[GGA-PBEsol] Ta-substituted anatase TiO2 with 4 of the Ti atoms replaced and 1 removed in every 12 formula units, stress-free P1 structure, lowest-energy arrangement identified, parent anatase axes, a ≤ b (remark: the same calculation in PBEsol on the r2SCAN+rVV10 structure missed its lab check): optical permittivity along a = 6.03, optical permittivity along b = 5.98, optical permittivity along c = 5.55
[PBEsol on r²SCAN+rVV10 geometries] rutile cell of 8 TiO2 formula units in which 1 Al and 1 P occupy Ti sites, lowest-energy config. found, stress = 0, SG P1, ideal rutile axes, a ≤ b (remark: this method missed its lab check): optical permittivity along a = 5.42, optical permittivity along b = 5.68, optical permittivity along c = 6.70
[PBEsol on r²SCAN+rVV10 geometries] (Y, Mo) co-doped anatase TiO2 (2 Y_Ti + 1 Mo_Ti in 8 f.u.), stress-free P1 structure, lowest-energy arrangement identified, parent anatase axes, a ≤ b (remark: this method missed its lab check; the anatase cell is partly reconstructed): optical permittivity along a = 5.55, optical permittivity along b = 5.87, optical permittivity along c = 5.13
[LDA] rutile TiO2 with 1 Al for Ti and 1 Ta for Ti in 8 formula units, lowest arrangement found, (110) film at +2% biaxial strain, space group P1, the ideal rutile cell's axes a ≤ b (remark: the same calculation in PBEsol on the r2SCAN+rVV10 structure missed its lab check; for one orientation of the dopants): optical permittivity along a = 6.51, optical permittivity along b = 6.51, optical permittivity along c = 7.54
[GGA-PBEsol] rutile cell of 8 TiO2 formula units in which 2 Ga and 1 Mo occupy Ti sites, stress-free orthorhombic cell (Imm2), most stable ordering examined, axes of the rutile prototype with a ≤ b (remark: the same calculation in PBEsol on the r2SCAN+rVV10 structure missed its lab check): optical permittivity along a = 6.35, optical permittivity along b = 6.35, optical permittivity along c = 7.19
[GGA-PBEsol] TiO2:Sn (rutile, 1 Sn_Ti in 8 f.u.), (110) thin film at an equibiaxial strain of -2%, C2/m phase, axes of the rutile prototype with a ≤ b (remark: the same calculation in PBEsol on the r2SCAN+rVV10 structure missed its lab check): optical permittivity along a = 6.51, optical permittivity along b = 6.51, optical permittivity along c = 7.75
[GGA-PBEsol] anatase TiO2 with 1 Y for Ti and 1 Sb for Ti in 8 formula units, lowest arrangement found, stress-free, space group P1, the ideal anatase cell's axes a ≤ b (remark: the same calculation in PBEsol on the r2SCAN+rVV10 structure missed its lab check): optical permittivity along a = 5.70, optical permittivity along b = 5.77, optical permittivity along c = 5.30
[GGA-PBEsol] TiO2:Al,F (rutile, 1 Al_Ti + 1 F_O in 8 f.u.), lowest-energy configuration found, (101) film coherently strained to SnO2, space group P1, ideal rutile axes (remark: the same calculation in PBEsol on the r2SCAN+rVV10 structure missed its lab check; for one orientation of the dopants): optical permittivity along a = 5.61, optical permittivity along b = 5.55, optical permittivity along c = 6.94
[PBEsol on r²SCAN+rVV10 geometries] TiO2:Al,F (rutile, 1 Al_Ti + 1 F_O in 8 f.u.), lowest-energy configuration found, (110) film epitaxially strained to MoO2, space group P1, axes of the ideal rutile cell with a ≤ b (remark: this method missed its lab check): optical permittivity along a = 5.71, optical permittivity along b = 5.65, optical permittivity along c = 7.07
[LDA] Pb-alloyed RP Sr2TiO4 (4 Sr → Pb per 4 f.u.), lowest arrangement found, stress-free, space group P21/m, the ideal Ruddlesden-Popper cell's axes a ≤ b (remark: the same calculation in PBEsol on the r2SCAN+rVV10 structure missed its lab check): optical permittivity along a = 6.56, optical permittivity along b = 6.08, optical permittivity along c = 5.86
[PBEsol on r²SCAN+rVV10 geometries] rutile TiO2 with 1 Y for Ti and 1 P for Ti in 8 formula units, lowest arrangement found, stress-free, space group P1, the ideal rutile cell's axes a ≤ b (remark: this method missed its lab check): optical permittivity along a = 5.49, optical permittivity along b = 5.76, optical permittivity along c = 6.41
[PBEsol on r²SCAN+rVV10 geometries] Ruddlesden-Popper Sr2ZrO4, (001) film at -2% biaxial strain, space group Pbca, the ideal Ruddlesden-Popper cell's axes a ≤ b (remark: this method missed its lab check): optical permittivity along a = 4.23, optical permittivity along b = 4.23, optical permittivity along c = 4.20